DFT results

## monoclinic lutetium sesquioxide, gallium at an interstitial site
r²SCAN, against HSE06's band edges results
defect's deepest level, from the nearer band edge: 2.47 eV

## dipotassium tetrafluorozincate (K2ZnF4) (I4/mmm)
r²SCAN+rVV10 results
energy of formation: -2.9 eV/atom

## ReHg8Cu15Si8Te24S8(101) (P1)
r²SCAN+rVV10 results
surface energy: 0.4 J/m2

## Sr2Bi2O5 (Pnma)
r²SCAN results
shear modulus: 28 GPa
Young's modulus: 72 GPa

## cesium metazirconate (Cs2ZrO3) (Cmcm)
r²SCAN results
electronic permittivity by r2SCAN: 3.33

## Sr4PdCu3 (Pmm2)
r²SCAN results
net moment: 0.0 μB/atom

## BiTl2Te3 (Immm)
r²SCAN+rVV10 results
shear modulus: 14 GPa
Young's modulus: 36 GPa

## LiLa2CuW4O16 (P1)
HSE results
volume: 14 Å³/atom

## Hf4InN3 (P63/mmc)
DFT-LDA results
shear modulus: 125 GPa
Young's modulus: 313 GPa

## Td-tungsten(IV) telluride, nonmagnetic calculation
r²SCAN+D4 results
density: 9.15 g/cm³
states at Fermi level: 0.124 per eV per atom
observed: WTe2 (orthorhombic, Pmn21): density 9.44 g/cm³

## Cu5O10As2(111) (P-1)
r²SCAN+U results
surface energy: 0.6 J/m2

## GaHfCu2 (P63/mmc)
r²SCAN+rVV10 results
volume: 15 Å³/atom

## In3CdSr2 (P3m1)
r²SCAN+rVV10 results
bulk modulus: 40 GPa

## ReTaHf(001) (Imma)
r²SCAN results
surface energy: 3.2 J/m2

## NeV8N8 (P-6m2), nonmagnetic calculation
r²SCAN results
computed band gap: 0.0 eV

## In7Te10 (R32), elements: metals
r²SCAN results
energy of the cheapest swap of two unlike atoms: 2.17 eV

## SnLa4O8(31-1) (C2/m)
r²SCAN+U+rVV10 results
remark: perhaps lowered by a distortion
surface energy: 0.9 J/m2

## TaNaN2 (P2/c)
r²SCAN results
net moment: 0.0 μB/atom

## TmAgMo2O8 (P4/nnc), no spin
r²SCAN results
energy of formation: -2.3 eV/atom

## cinnabar (mercury(II) sulfide) (P3221), lithium on the mercury site
r²SCAN+rVV10, against HSE06's band edges results
defect's donor level, below the conduction-band bottom: 1.81 eV
defect's acceptor level, above the valence-band top: 0.41 eV
defect's deepest level, from the nearer band edge: 0.41 eV

## half-Heusler NiYSb(100), nonmagnetic calculation
r²SCAN+rVV10 results
surface energy: 1.5 J/m2

## TaHf4ScGe4 (P4/m)
r²SCAN results
net moment: 0.1 μB/atom

## AgPd2Pr2(201) (P4/mbm)
r²SCAN results
adsorption energy of OH by r2SCAN: -2.07 eV
adsorption energy of OOH by r2SCAN: 1.18 eV
adsorption energy of OH less that of OOH by r2SCAN: -3.245 eV

## Pb2K2Ge2O7 (P-3)
r²SCAN results
net moment: 0.0 μB/atom